DFT results

Q: What does optB88-vdW//rev-vdW-DF2 give for the reaction Al(C2H5)2(EtCp)* → Al(C2H5)(EtCp)* + C2H5* on Al/Ir-terminated IrAl(110) (remark: the same calculation in rev-vdW-DF2 missed its lab check; an adsorbate's ring lies on the surface, and has nearly left its metal)?
A: The E_a from the adsorbed reactant is 0.58 eV.

Q: What does optB88-vdW//rev-vdW-DF2 give for the reaction Ru(acac)3* → Ru(acac)2* + acac* on Ru(0001) precovered with 5.7 CO per nm² (1.59 nm² cell, acac: acetylacetonate) (remark: the same calculation in rev-vdW-DF2 missed its lab check on clean surfaces' barriers; the path may rise further; only an estimate, as no saddle converged)?
A: The E_a from the adsorbed reactant is 0.96 eV.

Task: estimate the RPBE//rev-vdW-DF2 result for the surface reaction CH3CH2OH(ads) → CH3CHOH(ads) + H(ads) on Cp-covered Mo(110) (2.3 Cp nm⁻²) (1.75 nm² surface supercell) (remark: the reactant is unbound in this method, so this means little).
Answer: E_a from the adsorbed reactant 0.99 eV

Task: estimate the rev-vdW-DF2 result for SiH3Br* → SiH3* + Br* on the Sc/Si-terminated ScSi(010) surface (lattice constants c < a < b) (remark: this method missed its lab check; the saddle has no imaginary mode on a rigid slab; it probably has a faster way to split; the saddle is mainly another motion than the bond's breaking).
Answer: E_a from the adsorbed reactant 0.01 eV and apparent activation barrier, referenced to the gas-phase reactant -1.70 eV

Q: What does r2SCAN+rVV10//rev-vdW-DF2 give for CH3CH2I* → CH2CH2I* + H* on Ir(111) with 2.5 Me-amd per nm² (1.61 nm² cell, Me-amd: N,N'-dimethylacetamidinate) (remark: the same calculation in rev-vdW-DF2 missed its lab check on clean surfaces' barriers)?
A: The E_a from the adsorbed reactant is 0.80 eV, the reverse E_a relative to isolated adsorbed products is 1.01 eV and the apparent activation barrier, referenced to the gas-phase reactant is -0.11 eV.

Task: estimate the rev-vdW-DF2 result for HCOO(ads) → CO2(ads) + H(ads) on the Rh(100) surface (remark: this method missed its lab check).
Answer: E_a from the adsorbed reactant 0.59 eV

Q: What does optB88-vdW//rev-vdW-DF2 give for the reaction WO2F2* → WO2F* + F* on Si-terminated tetragonal WSi2(112) precovered with 4.8 O per nm² (1.24 nm² cell) (remark: the same calculation in rev-vdW-DF2 missed its lab check on clean surfaces' barriers; the surface itself rearranges; the barrier may be too high, as the path starts above the reactants' lowest state; the saddle has no imaginary mode on a rigid slab)?
A: The E_a from the adsorbed reactant is 0.43 eV and the reverse E_a relative to isolated adsorbed products is 0.98 eV.

Q: What does RPBE//rev-vdW-DF2 give for the reaction Ni(CH3C(CH2)CH3)Cl* → NiCl* + CH3C(CH2)CH3* on Al-terminated NiAl(100) (remark: a bond is so stretched that an adsorbate may be little more than its pieces; the barrier may be too low, as DFT didn't follow the whole path)?
A: The E_a from the adsorbed reactant is 0.64 eV.